First-principles data

rVV10 gives VSn2S3Se3 [R3, No. 146] a lowest zone-center optical phonon frequency (negative if imaginary) of 49.18 cm⁻¹.

PET-OMat-S (machine-learned potential) gives γ'-MoC (pressure: 8 GPa) a lowest zone-center optical phonon frequency (negative if imaginary) of 126.0 cm⁻¹.

DFT (PBEsol) gives Nb2Cu [I4/mcm, No. 140] a lowest zone-center optical phonon frequency (negative if imaginary) of 101.5 cm⁻¹.

MACE-MPA-0 (machine-learned potential) gives ordered Sr2Al0.5Ga1.5O5 [Fmm2, No. 42] a lowest zone-center optical phonon frequency (negative if imaginary) of -65.72 cm⁻¹.

DFT (PBEsol) gives ordered Cd0.75Hg0.25Se0.25Te0.75 [R3m, No. 160] a lowest zone-center optical phonon frequency (negative if imaginary) of 20.05 cm⁻¹.

PBEsol+SOC predicts that CsPbCl3 [Pm-3m, No. 221] (same cell size and shape as CsYbCl3) has a lowest zone-center optical phonon frequency (negative if imaginary) of -26.30 cm⁻¹.

DFT (PBEsol) predicts that TaPt2 [Immm, No. 71] (pressure: 3 GPa) has a lowest zone-center optical phonon frequency (negative if imaginary) of 112.2 cm⁻¹.

HSE03 gives V3Mn [Cmmm] a lowest zone-center optical phonon frequency (negative if imaginary) of 153.4 cm⁻¹.

DFT (PBEsol) predicts that Ta2NbNi [P4/mmm, No. 123] has a lowest zone-center optical phonon frequency (negative if imaginary) of 92.15 cm⁻¹.

hybrid DFT (HSE06) gives CaMg2Cd2 [I4/mmm, No. 139] (same cell size and shape as CaMg2Zn2) a lowest zone-center optical phonon frequency (negative if imaginary) of 77.43 cm⁻¹.

DFT (PBEsol) gives LaCuOS [P4/nmm, No. 129] a lowest zone-center optical phonon frequency (negative if imaginary) of 69.67 cm⁻¹.

r2SCAN+D3(BJ)-ATM gives Lu2Hf2O7 [C2/m, No. 12] a lowest zone-center optical phonon frequency (negative if imaginary) of 55.51 cm⁻¹, an average ε∞ of 3.502 and an orientationally averaged refractive index in the long-wavelength limit of 1.871.